Relaxed structures from a DFT study of Au on Sc's site in ScAl7N8 (Cm)

They can include metastable forms and reference structures, such as a clean host or a free molecule. Learned potentials proposed many of the starting structures, and made any amorphous part.

A periodic cell (Al56AuN64Sc7, charge +2, atomic moments summing to 1.5 μB), relaxed in r2SCAN with forces of up to 0.14 eV/Å left:
128
Lattice="-10.0372 -6.3218 -0.0035 10.0372 -6.3218 0.0035 0.0141 -6.3218 10.9645" pbc="T T T"
Sc -5.025 -9.469 0
N -2.947 -9.489 -0.002
N 1.998 -9.476 0.014
N -8.041 -6.322 0.006
Al -4.974 -6.322 0.028
N -3.031 -6.322 0.017
Sc 0.007 -6.322 0.006
Al 5.037 -6.321 0.026
N 7.057 -6.322 0.018
Sc -5.027 -3.173 0
N -2.949 -3.156 -0.001
N 1.997 -3.168 0.014
Al -2.461 -7.919 0.944
Al -2.462 -4.725 0.944
Al -2.503 -11.038 0.958
Al 2.53 -11.032 0.978
N -0.572 -10.904 1.029
N -0.576 -8.006 0.986
Al -7.508 -7.933 0.974
Al 2.567 -7.878 0.952
Al 7.533 -7.927 0.961
N -5.639 -7.791 0.981
N 4.457 -7.81 0.987
N -5.639 -4.852 0.98
Al 2.567 -4.765 0.952
N 4.458 -4.832 0.986
N -0.577 -4.638 0.986
N -0.573 -1.74 1.028
Al -4.991 -7.879 2.749
N -3.08 -7.889 2.746
Al 0.046 -7.921 2.747
Al -4.99 -4.764 2.748
N -3.08 -4.755 2.746
Al 0.046 -4.723 2.747
Al -4.986 -11.083 2.754
N -3.074 -11.082 2.757
Al 0.063 -11.06 2.804
N 1.948 -11.048 2.771
Al -9.975 -7.906 2.8
N -8.09 -7.917 2.767
N 1.951 -7.917 2.756
Al 5.051 -7.882 2.758
N 6.963 -7.883 2.761
N 1.951 -4.726 2.756
N -0.628 -9.49 3.527
N -5.64 -6.321 3.545
N 4.396 -6.321 3.547
N -0.628 -3.154 3.527
Al -2.517 -9.482 3.638
Al 7.52 -9.484 3.642
Al 2.514 -6.322 3.645
Al -2.437 -12.643 3.667
N -0.516 -12.644 3.669
Al 2.525 -12.644 3.657
Al -7.448 -9.492 3.668
N -5.534 -9.482 3.658
Al 2.589 -9.473 3.672
N 4.504 -9.483 3.66
Al -2.439 -6.322 3.657
N -0.516 -6.322 3.659
N -2.943 -12.643 5.484
Al 0.048 -12.644 5.524
N 1.997 -12.644 5.503
Sc 5.024 -12.643 5.483
N -7.974 -9.483 5.483
Al -4.971 -9.481 5.508
N -3.015 -9.484 5.496
Sc -0.009 -9.477 5.476
N 2.064 -9.483 5.486
Al 5.067 -9.484 5.512
N 7.022 -9.482 5.5
N -2.94 -6.322 5.483
Al 0.051 -6.322 5.511
N 1.999 -6.322 5.501
Sc 5.023 -6.322 5.484
Sc -0.009 -3.167 5.477
Al -2.455 -14.207 6.43
Al 2.565 -14.239 6.429
Al -2.454 -11.08 6.43
Al 7.577 -11.076 6.428
Al -7.469 -11.046 6.416
Al 2.565 -11.048 6.429
Al -2.46 -7.889 6.424
Al 2.568 -7.919 6.419
N -0.567 -14.136 6.471
N -0.567 -11.151 6.471
N -5.589 -10.968 6.471
N 4.449 -10.967 6.473
N -5.588 -7.998 6.469
N 4.448 -7.997 6.474
N -0.573 -7.801 6.487
N -0.573 -4.843 6.487
Al -4.979 -14.245 8.229
N -3.072 -14.236 8.243
Al 0.05 -14.197 8.227
N 1.956 -14.208 8.242
N -8.077 -11.07 8.238
N -3.072 -11.051 8.243
Al 0.05 -11.091 8.227
N 1.956 -11.079 8.242
Al -9.962 -11.029 8.216
Al -4.979 -11.043 8.229
Al 5.059 -11.041 8.228
N 6.972 -11.048 8.241
Al -4.978 -7.924 8.224
N -3.065 -7.918 8.238
Al 0.075 -7.937 8.22
N 1.96 -7.896 8.241
N -0.613 -6.322 8.945
N -0.607 -12.644 9.038
N -5.624 -9.481 9.032
N 4.413 -9.485 9.035
Al -2.426 -15.801 9.135
N -0.505 -15.799 9.145
Al 2.538 -15.795 9.118
Al -7.457 -12.644 9.086
Al -2.492 -12.644 9.121
Al 2.602 -12.644 9.137
N 4.53 -12.644 9.148
Al 7.493 -12.644 9.107
Al -2.427 -9.487 9.135
N -0.505 -9.489 9.145
Al 2.537 -9.493 9.119
N -5.553 -12.644 9.163
Al 0.085 -15.768 10.956
N 2.097 -12.643 10.963
Au 9.974 -12.644 10.955
Al 0.084 -9.52 10.956

A periodic cell (Al56AuN64Sc7, charge -2), relaxed in r2SCAN:
128
Lattice="-10.0372 -6.3218 -0.0035 10.0372 -6.3218 0.0035 0.0141 -6.3218 10.9645" pbc="T T T"
Al 0.023 -9.545 0.028
N 1.991 -9.481 0.016
N -7.578 -6.322 0.03
Al -5.087 -6.322 0.026
N -3.059 -6.322 0.012
Al 5.019 -6.322 0.035
N 6.925 -6.322 0.011
N 1.991 -3.163 0.016
Al 0.023 -3.1 0.029
Al -2.434 -11.084 0.919
Al -2.477 -7.923 0.93
Al 2.531 -7.892 0.941
Al 7.605 -7.882 0.922
Al 2.531 -4.752 0.942
Al -2.477 -4.721 0.931
Al 2.579 -11.066 0.956
N -0.622 -10.92 1.033
N -0.587 -7.996 0.977
Al -7.459 -7.9 0.952
N -5.548 -7.859 1.013
N 4.406 -7.804 0.998
N -5.548 -4.784 1.012
N 4.407 -4.838 0.997
N -0.587 -4.648 0.977
N -0.62 -1.722 1.03
Al 0.036 -11.068 2.71
Al -10.001 -7.898 2.706
Al 0.02 -7.932 2.737
Al 5.048 -7.881 2.744
Al 5.048 -4.763 2.744
Al 0.02 -4.711 2.738
N -3.09 -11.083 2.752
N 1.956 -11.048 2.763
N -8.081 -7.918 2.759
Al -4.959 -7.893 2.756
N -3.056 -7.89 2.765
N 1.932 -7.919 2.757
N 6.947 -7.882 2.756
Al -4.959 -4.75 2.756
N -3.056 -4.753 2.765
N 1.932 -4.724 2.757
N -5.625 -6.322 3.546
N 4.38 -6.322 3.545
Al -2.431 -12.643 3.644
Al 2.521 -12.644 3.632
Al -2.491 -9.496 3.63
N -0.613 -9.491 3.555
Al 7.547 -9.469 3.634
Al 2.497 -6.322 3.636
N -0.612 -3.152 3.555
N -0.516 -12.644 3.672
Al -7.454 -9.481 3.652
N -5.535 -9.487 3.665
Al 2.583 -9.485 3.655
N 4.502 -9.478 3.668
Al -2.419 -6.322 3.66
N -0.509 -6.322 3.66
Sc 0.007 -15.799 5.48
N -2.947 -12.644 5.475
Al 0.037 -12.644 5.503
N 1.995 -12.644 5.495
N -7.956 -9.481 5.474
Al -4.973 -9.482 5.504
N -3.023 -9.482 5.493
Sc 0.008 -9.489 5.479
N 2.081 -9.484 5.478
Al 5.064 -9.483 5.507
N 7.015 -9.483 5.497
Sc -5.008 -6.322 5.482
N -2.937 -6.322 5.485
Al 0.037 -6.322 5.518
N 1.997 -6.322 5.493
Sc 5.019 -6.322 5.473
Al -2.458 -14.209 6.424
Al 2.554 -14.239 6.425
Al -2.459 -11.078 6.424
Al 7.595 -11.077 6.442
Al -7.477 -11.047 6.42
Al 2.554 -11.048 6.425
Al -2.443 -7.888 6.437
Al 2.561 -7.918 6.424
N -0.578 -14.124 6.469
N -0.578 -11.163 6.469
N -5.59 -10.967 6.455
N 4.436 -10.97 6.464
N -5.602 -7.995 6.46
N 4.447 -7.998 6.459
N -0.563 -7.824 6.461
N -0.563 -4.82 6.461
N -3.072 -14.243 8.228
Al 0.024 -14.209 8.232
N 1.938 -14.211 8.235
N -8.081 -11.075 8.213
Al 0.024 -11.078 8.232
N 1.938 -11.076 8.234
Al -4.98 -11.045 8.219
N -3.072 -11.044 8.228
Al 5.04 -11.039 8.228
N 6.931 -11.038 8.232
Al -4.997 -7.927 8.224
N -3.107 -7.928 8.228
N 1.956 -7.891 8.217
Al 5.057 -7.92 8.222
Al -9.998 -11.106 8.267
Al 0.039 -7.86 8.27
N -0.748 -6.323 8.862
N -0.636 -12.644 9.017
N -5.651 -9.488 9.015
N 4.386 -9.477 9.019
Al -2.431 -15.812 9.135
N -0.519 -15.798 9.133
Al 2.505 -15.816 9.124
Al -7.461 -12.644 9.148
N -5.507 -12.644 9.095
Al -2.528 -12.644 9.127
Al 2.571 -12.644 9.136
N 4.481 -12.644 9.137
Al 7.497 -12.644 9.142
Al -2.431 -9.476 9.135
N -0.519 -9.49 9.133
Al 2.505 -9.471 9.124
Au -9.723 -12.638 10.735
N -2.949 -15.814 10.949
N -2.948 -9.473 10.949
Sc 5.031 -15.781 10.956
Sc -0.013 -12.644 10.955
N 2.066 -12.644 10.959
Sc 5.031 -9.505 10.956

A periodic cell (Al56AuN64Sc7, charge -1, atomic moments summing to 0.8 μB), relaxed in r2SCAN:
128
Lattice="-10.0372 -6.3218 -0.0035 10.0372 -6.3218 0.0035 0.0141 -6.3218 10.9645" pbc="T T T"
Al 0.035 -9.511 0.017
N 1.993 -9.481 0.017
Al -5.023 -6.321 0.037
N -3.037 -6.322 0.012
Al 5.013 -6.322 0.036
N 6.927 -6.323 0.013
N 1.992 -3.162 0.018
Al 0.032 -3.134 0.02
N -7.669 -6.321 0.064
Al -2.446 -11.081 0.91
Al -2.472 -7.925 0.934
Al 2.535 -7.888 0.947
Al 7.594 -7.887 0.914
Al 2.535 -4.754 0.947
Al -2.472 -4.719 0.935
Al 2.595 -11.052 0.969
N -0.603 -10.924 0.993
N -0.584 -7.995 0.976
Al -7.444 -7.912 0.966
N -5.546 -7.845 1.006
N 4.41 -7.806 0.998
N -5.545 -4.797 1.006
N 4.41 -4.837 0.998
N -0.585 -4.652 0.978
N -0.603 -1.721 0.995
N -3.081 -11.084 2.74
Al 0.046 -11.067 2.709
Al -9.992 -7.902 2.705
Al 0.023 -7.927 2.736
Al 5.051 -7.881 2.745
N 6.956 -7.882 2.744
Al 5.051 -4.763 2.745
Al 0.023 -4.718 2.738
N 1.957 -11.045 2.764
N -8.08 -7.922 2.761
Al -4.961 -7.893 2.759
N -3.058 -7.892 2.761
N 1.932 -7.918 2.761
Al -4.961 -4.75 2.759
N -3.059 -4.752 2.761
N 1.932 -4.727 2.761
N -0.616 -9.497 3.535
N -5.627 -6.322 3.543
N 4.385 -6.322 3.548
N -0.617 -3.149 3.538
Al -2.429 -12.644 3.64
Al 2.524 -12.644 3.634
Al -2.497 -9.497 3.627
Al 7.54 -9.469 3.631
Al 2.499 -6.322 3.643
N -0.511 -12.645 3.654
Al -7.454 -9.487 3.659
N -5.534 -9.489 3.666
Al 2.584 -9.479 3.663
N 4.503 -9.476 3.67
Al -2.428 -6.322 3.658
N -0.515 -6.323 3.664
N -2.946 -12.644 5.47
Al 0.039 -12.644 5.495
N 1.994 -12.644 5.492
Sc 5.018 -12.643 5.486
N -7.97 -9.486 5.481
Al -4.977 -9.485 5.507
N -3.022 -9.483 5.49
Sc -0.006 -9.483 5.474
N 2.066 -9.479 5.484
Al 5.06 -9.479 5.511
N 7.015 -9.482 5.495
Sc 10.032 -9.483 5.479
N -2.947 -6.321 5.481
Al 0.031 -6.321 5.519
N 1.986 -6.322 5.503
Sc 5.017 -6.322 5.479
Al -2.459 -14.207 6.419
Al 2.549 -14.24 6.426
Al -2.459 -11.079 6.418
Al 7.574 -11.079 6.438
Al -7.485 -11.05 6.43
Al 2.549 -11.047 6.426
Al -2.464 -7.886 6.434
Al 2.551 -7.915 6.434
N -0.577 -14.127 6.462
N -0.576 -11.16 6.461
N -5.598 -10.97 6.465
N 4.43 -10.966 6.463
N -5.607 -7.998 6.459
N 4.438 -7.994 6.469
N -0.578 -7.812 6.479
N -0.578 -4.831 6.479
N -3.072 -14.238 8.227
Al 0.031 -14.205 8.223
N 1.94 -14.212 8.238
N -8.097 -11.087 8.239
Al 0.031 -11.082 8.224
N 1.94 -11.075 8.237
Al -4.978 -11.043 8.223
N -3.072 -11.049 8.226
Al 5.033 -11.037 8.225
N 6.928 -11.035 8.235
Al -5.004 -7.928 8.22
N -3.108 -7.931 8.23
N 1.939 -7.878 8.244
Al 5.058 -7.922 8.228
Al -10.014 -11.091 8.262
Al 0.021 -7.875 8.265
N -0.761 -6.321 8.935
N -0.63 -12.643 9.014
N -5.65 -9.489 9.02
N 4.387 -9.476 9.024
Al -2.435 -15.805 9.134
N -0.52 -15.793 9.132
Al 2.508 -15.812 9.126
N -5.51 -12.643 9.125
Al -2.515 -12.644 9.122
Al 2.576 -12.643 9.137
N 4.487 -12.644 9.138
Al 7.456 -12.644 9.138
Al -2.434 -9.482 9.134
N -0.52 -9.493 9.133
Al 2.507 -9.475 9.127
Al -7.433 -12.642 9.154
Au -9.757 -12.639 10.764
N -2.944 -15.812 10.95
N -2.945 -9.476 10.95
Sc 5.031 -15.783 10.957
Sc -0.006 -12.644 10.952
N 2.069 -12.643 10.961
Sc 5.031 -9.504 10.958

A periodic cell (Al56AuN64Sc7, charge +1, atomic moments summing to 2.3 μB), relaxed in r2SCAN:
128
Lattice="-10.0372 -6.3218 -0.0035 10.0372 -6.3218 0.0035 0.0141 -6.3218 10.9645" pbc="T T T"
Al 0.056 -9.472 0
N 1.99 -9.488 0.016
N -7.859 -6.322 0.004
Al -4.962 -6.322 0.028
N -3.014 -6.322 0.018
Sc -0.019 -6.322 0.002
N 2.056 -6.321 0.002
Al 5.012 -6.321 0.029
N 6.963 -6.322 0.016
N -2.951 -3.155 -0.002
Al 0.056 -3.172 -0.001
N 1.99 -3.155 0.016
Al -2.511 -11.065 0.938
Al -2.463 -7.923 0.946
Al 7.526 -7.901 0.942
Al -2.463 -4.721 0.946
Al 2.574 -11.047 0.968
N -0.608 -10.928 1.016
N -0.577 -8.014 0.985
Al -7.463 -7.919 0.965
Al 2.547 -7.885 0.95
N -5.59 -7.805 0.987
N 4.428 -7.813 0.991
N -5.59 -4.838 0.986
Al 2.547 -4.758 0.95
N 4.428 -4.829 0.991
N -0.577 -4.629 0.985
N -0.608 -1.716 1.016
Al 0.034 -7.924 2.748
Al 0.034 -4.719 2.748
N -3.084 -11.083 2.753
Al 0.056 -11.064 2.776
N 1.949 -11.051 2.759
Al -9.982 -7.902 2.772
N -8.088 -7.914 2.756
Al -4.977 -7.883 2.752
N -3.072 -7.89 2.755
N 1.939 -7.919 2.759
Al 5.041 -7.882 2.753
N 6.953 -7.883 2.757
Al -4.977 -4.759 2.752
N -3.072 -4.754 2.755
Al 5.042 -4.76 2.752
N 1.939 -4.724 2.76
N -0.626 -9.498 3.53
N -5.633 -6.321 3.545
N 4.389 -6.321 3.548
N -0.626 -3.146 3.53
Al 2.528 -12.643 3.648
Al -2.514 -9.488 3.636
Al 7.523 -9.478 3.64
Al 2.507 -6.322 3.643
Al -2.44 -12.644 3.659
N -0.517 -12.644 3.666
Al -7.45 -9.487 3.662
N -5.534 -9.481 3.663
Al 2.588 -9.478 3.665
N 4.503 -9.483 3.666
Al -2.43 -6.322 3.656
N -0.513 -6.322 3.663
N -2.942 -12.644 5.48
Al 0.046 -12.643 5.517
N 1.997 -12.643 5.497
Sc 5.02 -12.643 5.487
N -7.977 -9.486 5.479
Al -4.972 -9.484 5.51
N -3.016 -9.481 5.495
Sc -0.011 -9.478 5.478
N 2.06 -9.479 5.482
Al 5.065 -9.481 5.514
N 7.021 -9.485 5.499
Sc 10.026 -9.487 5.482
N -2.944 -6.322 5.479
Al 0.042 -6.322 5.516
N 1.99 -6.321 5.501
Sc 5.022 -6.321 5.48
Al -2.457 -14.209 6.425
Al 2.558 -14.242 6.425
Al -2.457 -11.078 6.425
Al 7.572 -11.081 6.433
Al -7.474 -11.047 6.42
Al 2.557 -11.045 6.425
Al -2.465 -7.884 6.429
Al 2.563 -7.918 6.424
N -0.572 -14.133 6.469
N -0.571 -11.154 6.468
N -5.593 -10.97 6.47
N 4.441 -10.966 6.47
N -5.596 -7.999 6.466
N 4.444 -7.995 6.473
N -0.578 -7.803 6.487
N -0.577 -4.84 6.488
Al -4.968 -14.246 8.225
N -3.063 -14.238 8.237
Al 0.045 -14.201 8.227
N 1.951 -14.214 8.239
Al -9.976 -11.05 8.229
N -8.082 -11.08 8.24
Al 0.045 -11.085 8.226
N 1.951 -11.073 8.239
Al -4.968 -11.041 8.225
N -3.063 -11.05 8.237
Al 5.049 -11.043 8.228
N 6.959 -11.047 8.243
Al -4.989 -7.922 8.224
N -3.078 -7.919 8.239
Al 0.061 -7.915 8.232
N 1.955 -7.885 8.243
N -0.61 -12.643 9.028
N -5.631 -9.485 9.026
N 4.406 -9.48 9.029
N -0.654 -6.322 8.967
Al -2.431 -15.804 9.137
N -0.51 -15.802 9.143
Al 2.53 -15.803 9.122
Al -7.422 -12.644 9.104
N -5.516 -12.644 9.147
Al -2.495 -12.644 9.123
Al 2.582 -12.644 9.139
N 4.5 -12.643 9.142
Al 7.477 -12.644 9.134
Al -2.431 -9.483 9.137
N -0.51 -9.485 9.142
Al 2.529 -9.484 9.122
Au -9.972 -12.644 10.941
N -2.936 -15.811 10.962
Sc 5.028 -15.802 10.96
Sc 5.029 -9.484 10.96

A periodic cell (Al56AuN64Sc7, charge +3, atomic moments summing to 0.8 μB), relaxed in r2SCAN with forces of up to 0.14 eV/Å left:
128
Lattice="-10.0372 -6.3218 -0.0035 10.0372 -6.3218 0.0035 0.0141 -6.3218 10.9645" pbc="T T T"
Sc -5.021 -9.465 0.004
N -2.935 -9.493 0.011
N 2 -9.481 0.022
N -8.055 -6.316 0.002
Al -4.961 -6.321 0.031
N -3.014 -6.322 0.026
Sc -0.001 -6.322 0.019
N 2.074 -6.32 0.008
Al 5.021 -6.318 0.025
N 7.059 -6.316 0.015
Sc -5.025 -3.174 0.003
N 1.998 -3.159 0.018
N -2.939 -3.149 0.007
Al -2.525 -11.043 0.976
Al 2.535 -11.03 0.989
N -0.572 -8.029 0.993
Al -7.502 -7.931 0.981
Al -2.46 -7.921 0.957
Al 2.571 -7.877 0.958
Al 7.506 -7.917 0.969
N -5.637 -7.784 0.984
N 4.462 -7.81 0.991
N -5.635 -4.858 0.983
Al 2.57 -4.761 0.956
N 4.461 -4.827 0.991
Al -2.46 -4.72 0.953
N -0.572 -4.611 0.985
N -0.574 -1.673 1.025
N -0.571 -10.955 1.059
N -3.08 -4.751 2.749
Al 0.054 -4.717 2.746
Al 0.077 -14.202 2.824
Al -4.992 -11.081 2.764
N -3.078 -11.084 2.771
Al 0.079 -11.067 2.841
N 1.953 -11.05 2.781
N -8.087 -7.91 2.771
Al -4.992 -7.879 2.756
N -3.081 -7.891 2.751
Al 0.055 -7.921 2.756
N 1.954 -7.918 2.761
Al 5.047 -7.879 2.766
N 6.961 -7.877 2.768
Al -4.99 -4.763 2.755
N 1.953 -4.723 2.759
N -0.63 -9.493 3.525
N -0.631 -3.136 3.507
Al -2.524 -9.482 3.646
Al 7.511 -9.48 3.642
N -5.632 -6.321 3.552
Al 2.519 -6.32 3.65
N 4.397 -6.32 3.554
Al -2.438 -12.642 3.683
N -0.515 -12.64 3.694
Al 2.537 -12.642 3.668
Al -7.445 -9.489 3.673
N -5.533 -9.479 3.667
Al 2.597 -9.472 3.679
N 4.51 -9.482 3.669
Al -2.441 -6.321 3.656
N -0.516 -6.316 3.657
Sc -5.011 -12.643 5.486
N -2.938 -12.647 5.496
Al 0.055 -12.647 5.546
N 2.001 -12.645 5.511
Sc 5.023 -12.646 5.492
N -7.989 -9.483 5.484
Al -4.968 -9.484 5.516
N -3.008 -9.486 5.503
Sc -0.012 -9.486 5.481
N 2.059 -9.484 5.489
Al 5.072 -9.483 5.518
N 7.035 -9.483 5.504
Sc 10.016 -9.489 5.479
N -2.938 -6.324 5.481
Al 0.059 -6.326 5.506
N 1.999 -6.322 5.504
Al -2.454 -14.208 6.439
Al 2.563 -14.243 6.434
Al -2.454 -11.083 6.438
Al 7.567 -11.083 6.429
Al -7.466 -11.045 6.415
Al 2.567 -11.047 6.434
Al -2.466 -7.889 6.424
Al 2.576 -7.922 6.417
N -0.563 -14.146 6.486
N -0.565 -11.153 6.485
N -5.588 -10.969 6.478
N 4.452 -10.965 6.477
N -5.59 -8.002 6.474
N 4.455 -7.997 6.48
N -0.575 -7.801 6.486
N -0.577 -4.855 6.498
Al -4.971 -14.247 8.233
Al 0.06 -14.202 8.239
N -8.072 -11.073 8.24
Al 0.06 -11.097 8.236
N 1.963 -11.079 8.249
Al -9.945 -11.022 8.213
Al -4.974 -11.043 8.234
Al 5.06 -11.041 8.232
N 6.978 -11.048 8.245
Al 0.093 -7.96 8.203
Al -4.98 -7.929 8.227
N -3.064 -7.925 8.238
N 1.967 -7.899 8.24
N -3.063 -14.237 8.253
N 1.962 -14.213 8.251
N -3.066 -11.057 8.252
N -0.613 -6.346 8.945
N -5.619 -9.484 9.039
N 4.421 -9.485 9.042
Al -2.426 -15.803 9.143
Al 2.545 -15.798 9.124
Al -7.449 -12.647 9.082
Al -2.485 -12.646 9.129
N -0.596 -12.649 9.052
Al 2.6 -12.646 9.145
N 4.531 -12.645 9.149
Al 7.47 -12.65 9.099
Al -2.428 -9.49 9.138
N -0.505 -9.487 9.146
Al 2.548 -9.493 9.122
N -0.502 -15.814 9.157
N -5.547 -12.646 9.17
Au 9.93 -12.619 10.919
Al 0.097 -9.508 10.945
Al 0.1 -15.775 10.958

A periodic cell (Al56AuN64Sc7, charge -1, atomic moments summing to 0.8 μB), relaxed in r2SCAN:
128
Lattice="-10.0372 -6.3218 -0.0035 10.0372 -6.3218 0.0035 0.0141 -6.3218 10.9645" pbc="T T T"
Al 0.047 -9.515 0.021
N 1.998 -9.473 0.019
N -7.813 -6.298 0.012
Al -4.995 -6.317 0.028
N -3.037 -6.326 0.014
Al 5.032 -6.318 0.03
N 6.961 -6.32 0.008
N 1.984 -3.158 0.014
Al 0.02 -3.121 0.027
Al -2.448 -11.075 0.939
Al -7.504 -7.89 0.949
Al -2.459 -7.926 0.94
Al 2.547 -7.882 0.946
Al 7.606 -7.899 0.932
Al -2.464 -4.72 0.938
Al 2.539 -4.749 0.942
Al 2.562 -11.056 0.961
N -0.577 -7.997 0.981
N -5.601 -7.811 0.989
N 4.424 -7.803 0.995
N -5.579 -4.817 0.996
N 4.421 -4.828 0.991
N -0.582 -4.654 0.981
N -0.606 -1.726 1.021
N -0.587 -10.885 1.082
Al -4.983 -7.883 2.744
Al 0.028 -7.928 2.746
Al 5.051 -7.878 2.748
Al 5.046 -4.76 2.747
Al 0.024 -4.713 2.744
Al 0.028 -1.582 2.717
N -3.088 -11.082 2.755
Al 0.053 -11.061 2.771
N 1.96 -11.044 2.773
N -8.091 -7.912 2.761
N -3.073 -7.89 2.755
N 1.938 -7.917 2.757
N 6.95 -7.884 2.757
Al -4.973 -4.754 2.75
N -3.068 -4.755 2.757
N 1.936 -4.724 2.755
N -5.633 -6.319 3.547
N 4.382 -6.319 3.546
Al 2.517 -12.645 3.643
Al -2.504 -9.49 3.637
N -0.623 -9.484 3.56
Al 7.538 -9.474 3.638
Al 2.499 -6.319 3.639
N -0.62 -3.156 3.553
Al -2.435 -12.646 3.651
N -0.519 -12.646 3.68
Al -7.46 -9.479 3.652
N -5.54 -9.481 3.657
Al 2.589 -9.477 3.662
N 4.505 -9.479 3.667
Al -2.43 -6.322 3.657
N -0.516 -6.321 3.657
N -2.954 -12.649 5.478
Al 0.035 -12.65 5.513
N 1.991 -12.645 5.502
N -7.961 -9.483 5.476
Al -4.983 -9.486 5.504
N -3.034 -9.491 5.493
Sc 0.009 -9.499 5.478
N 2.082 -9.483 5.484
Al 5.062 -9.482 5.512
N 7.01 -9.483 5.5
Sc 10.039 -9.48 5.479
Sc -5.01 -6.324 5.481
N -2.94 -6.326 5.484
Al 0.035 -6.326 5.512
N 1.993 -6.324 5.496
Sc 5.015 -6.324 5.476
Al -2.462 -14.211 6.427
Al 2.556 -14.241 6.426
Al -2.464 -11.084 6.424
Al 7.591 -11.079 6.433
Al -7.482 -11.049 6.422
Al 2.56 -11.049 6.428
Al -2.452 -7.899 6.426
Al 2.559 -7.916 6.428
N -0.57 -7.835 6.44
N -0.581 -14.13 6.473
N -0.583 -11.167 6.472
N -5.596 -10.972 6.463
N 4.441 -10.97 6.469
N -5.601 -7.998 6.462
N 4.444 -7.997 6.471
N -0.566 -4.824 6.455
N -3.074 -14.245 8.237
Al 0.029 -14.213 8.231
N 1.942 -14.212 8.238
N -8.083 -11.077 8.225
N -3.076 -11.056 8.232
Al 0.03 -11.087 8.229
N 1.942 -11.081 8.237
Al -4.983 -11.049 8.225
Al 5.054 -11.044 8.23
N 6.954 -11.049 8.237
Al -4.99 -7.93 8.223
N -3.095 -7.935 8.226
Al 0.042 -7.91 8.223
N 1.953 -7.893 8.235
Al 5.056 -7.922 8.232
Al 0.043 -4.777 8.248
N -0.689 -6.361 8.832
N -0.625 -12.65 9.024
N -5.645 -9.489 9.021
N 4.395 -9.484 9.028
Al -2.428 -15.814 9.139
N -0.517 -15.803 9.138
Al 2.512 -15.811 9.125
Al 7.52 -12.661 9.123
Al -7.455 -12.639 9.133
N -5.525 -12.646 9.135
Al -2.509 -12.649 9.122
Al 2.584 -12.646 9.139
N 4.496 -12.647 9.137
Al -2.434 -9.487 9.134
N -0.52 -9.501 9.133
Al 2.51 -9.482 9.128
Au 0.075 -18.822 10.796
N -2.939 -15.816 10.962
Sc 5.027 -15.791 10.961
Sc 0.004 -12.644 10.958
N 2.075 -12.64 10.961
N -2.949 -9.482 10.952
Sc 5.028 -9.482 10.964

A periodic cell (Al28AuN32Sc3, charge +3, net moment 1 μB), relaxed in HSE06 with forces of up to 0.11 eV/Å left:
64
Lattice="-5.0116 6.3218 5.4805 5.0116 6.3218 -5.4805 -5.0257 6.3218 -5.484" pbc="T T T"
Al 0.085 11.086 -8.136
N -0.616 9.517 -7.447
Al -2.497 9.498 -7.339
Al -2.446 12.643 -7.295
N -0.518 12.643 -7.272
N -3.066 6.322 -5.478
Al 0.023 6.32 -5.469
N 2.02 6.321 -5.477
Al -4.92 9.517 -5.516
N -3.008 9.486 -5.475
Sc -0.027 9.484 -5.495
N 2.056 9.455 -5.473
Sc -5.031 12.643 -5.467
N -2.968 12.642 -5.479
Al -4.92 15.769 -5.517
N -3.007 15.799 -5.475
N -0.61 7.797 -4.512
Al -2.477 7.947 -4.494
Al 2.485 7.909 -4.526
N -5.566 7.96 -4.47
N -5.59 10.92 -4.505
Al -2.462 11.093 -4.535
N -0.572 11.153 -4.475
Al -2.463 14.192 -4.535
N -5.59 14.366 -4.506
N -5.568 17.327 -4.475
Al 0.091 11.006 -2.76
N -3.052 4.727 -2.704
Al 0.028 4.775 -2.736
N 1.943 4.761 -2.732
Al -4.926 7.878 -2.654
N -3.052 7.915 -2.704
Al 0.027 7.864 -2.736
N 1.943 7.881 -2.732
Al -4.981 11.021 -2.744
N -3.071 11.048 -2.724
N -3.071 14.236 -2.723
Al -4.981 14.265 -2.745
N -5.626 9.448 -1.964
N -0.612 12.639 -2
N -0.599 6.319 -1.916
Al -7.506 9.465 -1.858
Al -7.46 12.642 -1.912
Al -2.578 12.641 -1.867
Al -2.426 3.147 -1.812
N -0.506 3.159 -1.827
Al -2.474 6.321 -1.822
Al -2.424 9.494 -1.813
N -0.504 9.48 -1.828
N -5.556 12.643 -1.83
N -2.999 6.321 0.029
Sc -5.038 9.479 -0.011
N -2.955 9.508 0.006
Au -0.079 12.646 -0.045
Al -4.951 6.32 0.055
Al -2.449 4.708 0.929
Al -2.45 7.934 0.928
N -5.584 7.809 1.006
Al -7.489 11.017 0.987
Al -2.528 11.054 0.953
N -5.622 11.166 0.969
N -3.045 4.739 2.749
N -3.045 7.901 2.749
Al -4.921 7.956 2.721
